Computed values

According to r2SCAN on r2SCAN+rVV10 geometries, a C atom (in C3H9Si; bonded to 3 H and Si; one of 3 alike) of the adsorbed product of the step O-H* + SiMe3Cl → O-SiMe3* + HCl on α-cristobalite SiO₂(101) surface with 4.9 single silanol groups per nm² (at a coverage of 0.61/nm²) (remark: the product may have lower forms) has an initial-state Bader charge of C (no core hole) of -0.81 e, a Bader charge of C with the core hole (hole charge included) of -1.39 e, a ΔN_Bader of the adsorbate (core-hole state minus ground state, overestimates charge transfer) of 0.06 and a range of initial-state C 1s core-level shifts among like atoms (max − min) of 0.12 eV.